DFT (r2SCAN) predicts that Cs1 La1 O8 W2 (P3̄m1) has a magnetic moment per atom of 0.00 μB per atom. DFT (r2SCAN) gives P1 Ru1 Si1 (P2₁/c) a crystallographic density D_x of 5.96 g/cc, a formation energy ΔE_cp relative to the most competing phases of 270 meV/atom, an E_coh of 5.14 eV atom⁻¹ and a N(E_F) of 0.46 per eV per atom. r²SCAN+rVV10 gives Br2 Cs3 I4 La1 (P4̄) a calculated bandgap energy of 3.83 eV. DFT (r2SCAN) predicts that Li2Zn2Ga3P5 (I-4m2) has a high-frequency dielectric constant ε_∞ (r2SCAN) of 9.57. DFT (r2SCAN) predicts that Ge1 Na3 Ni1 Sr1 (P3̄m1) has a crystallographic density D_x of 2.40 g/cc, a formation energy ΔE_cp relative to the most competing phases of 153 meV/atom, an E_coh of 2.38 eV atom⁻¹ and a N(E_F) of 0.57 per eV per atom. r²SCAN with spin-orbit coupling, by independent particles and with the shift to HSE06's gap, at long wavelengths gives Ga2 In1 Se3 (Cm) (gap: HSE06, wavelength: 589, thickness: 500) an index of refraction n(λ → ∞) at the independent-particle level with spin-orbit effects of 2.71 and a zero-frequency IPA birefringence including spin–orbit interaction of 0.005. hybrid DFT (HSE06) predicts that Cr2 Mn1 Se4 (C2/m) has a calculated bandgap energy of 0.77 eV. DFT (r2SCAN) predicts that Ge1 Li2 Pb1 S4 (Cmmm) has an atomic volume of 18.8 Å^3/atom.